Calculated properties

formula; symmetry; case; functional; remark; quadrupole coupling eQVzz/h of ⁹⁹Tc [MHz]
diamond cubic Si; Fd-3m; interstitial Tc, charge -1, spin 1, about Td symmetry, nucleus: Tc with 10 Si at 2.44 to 2.72 Å, part of the defect and with the most spin; PBEsol on HSE06 geometries; "not checked against measurements; sensitive to the k-mesh"; 0.00